Simulation summary

1. Ge in Fd$\bar{3}$m, Bi substituting for Ge at an extrinsic stacking fault (ESF) on (111), defect charge 0, associated charge carrier included, high-doping limit: r²SCAN (VASP) relaxation volume (far from the fault) 22.1 Å³
2. hexagonal close-packed Ru, gallium–vacancy pair, at the energy minimum of the migration path: r2SCAN (remark: a rival form or path lies close; the same calculation in PBEsol missed its lab check) relaxation volume -3.2 Å³
3. α-Co, substitutional sulfur: PBEsol (remark: the same calculation in RPBE missed its lab check) relaxation volume 0.5 Å³, slope of the formation energy with tensile biaxial strain in the (001) plane -15 meV/%, slope of the formation energy with tensile strain under uniaxial stress along [100] -5 meV/%
4. zinc-blende InP in F-43m, Li on In's site, in its lowest form at each charge: HSE06 relaxation volume (charge -1, Fermi level at the valence band top) -5.2 Å³, relaxation volume (charge -1, Fermi level at the conduction band bottom) -19.4 Å³, slope of the formation energy with tensile biaxial strain in the (001) plane (charge -1, Fermi level at the valence band top) 21 meV/%, slope of the formation energy with tensile strain under uniaxial stress along [110] (charge -1, Fermi level at the valence band top, minimum over orientations) -4 meV/%, slope of the formation energy with tensile strain under uniaxial stress along [110] (charge -1, Fermi level at the valence band top, maximum over orientations) 25 meV/%
5. W in Im$\bar{3}$m, substitutional niobium: r2SCAN relaxation volume (216-site supercell) 1.7 Å³, distance from the defect atom to the nearest W atom 2.76 Å, Bader charge of the Nb defect atom 0.85 e
6. ZnGaInO$_{4}$ in P2/m, gold at the gallium position, ordered cation arrangement, most stable geometry at each charge q: HSE06 (remark: not checked against measurements) relaxation volume (charge 0) 8.5 Å³, slope of the formation energy with tensile biaxial strain in the (001) plane (charge 0) -147 meV/%, slope of the formation energy with tensile strain under uniaxial stress along [100] (charge 0) 4 meV/%
7. 4H-SiC in P6$_{3}$mc, interstitial argon, at the energy minimum of the migration path: DD-r²SCAN (remark: not checked against measurements) relaxation volume (charge 0) 19.8 Å³
8. monoclinic ZrO2 in P21/c, Ge on Zr's site, in its lowest form at each charge: r2SCAN (remark: not checked against measurements) relaxation volume (charge -2, Fermi level at the valence band top) 11.7 Å³, relaxation volume (charge -2, Fermi level at the conduction band bottom) 11.4 Å³, slope of the formation energy with tensile biaxial strain in the (001) plane (charge -2, Fermi level at the valence band top) -162 meV/%, slope of the formation energy with tensile strain under uniaxial stress along [100] (charge -2, Fermi level at the valence band top) -142 meV/%
9. ordered Hf$_{0.5}$Zr$_{0.5}$O$_{2}$ in Pc, silicon at the hafnium position complexed with a vacancy on the oxygen sublattice, ordered alloy, lowest-energy configuration for each charge state: HSE06 (remark: not checked against measurements) relaxation volume (charge -1, Fermi level at the valence band top) 2.8 Å³, relaxation volume (charge -1, Fermi level at the conduction band bottom) 1.0 Å³
10. Ag in Fm$\bar{3}$m, interstitial oxygen, energetically preferred site, O with 6 neighboring Ag: r2SCAN (remark: rough, from a coarse k-mesh) relaxation volume 10.2 Å³
11. zinc-blende Si$_{0.5}$Ge$_{0.5}$ in F$\bar{4}$3m, boron at the germanium position complexed with phosphorus at the germanium position, ordered alloy, lowest-energy configuration for each charge state: HSE06 (remark: not checked against measurements) relaxation volume (charge 0) -28.1 Å³, slope of the formation energy with tensile biaxial strain in the (001) plane (charge 0, minimum over orientations) 192 meV/%, slope of the formation energy with tensile biaxial strain in the (001) plane (charge 0, maximum over orientations) 196 meV/%, slope of the formation energy with tensile strain under uniaxial stress along [110] (charge 0, minimum over orientations) 90 meV/%, slope of the formation energy with tensile strain under uniaxial stress along [110] (charge 0, maximum over orientations) 94 meV/%
12. bcc Fe in Im-3m, Ru on Fe's site: PBEsol (remark: the same calculation in RPBE missed its lab check) relaxation volume 4.5 Å³, slope of the formation energy with tensile biaxial strain in the (110) plane -78 meV/%, slope of the formation energy with tensile strain under uniaxial stress along [100] -19 meV/%